First-principles data

Q: What does PET-OMat-S (machine-learned potential) give for LuSc<sub>2</sub>N<sub>3</sub> in P-3m1?
A: The lowest zone-center optical phonon frequency (negative if imaginary) is 125.3 cm-1.

Task: estimate the HSEsol result for a free-standing 2D crystal of HfSSe (+2.25% biaxial strain in its plane) (remark: doubtful).
Answer: E<sub>vac</sub> − E<sub>CBM</sub> 4.70 eV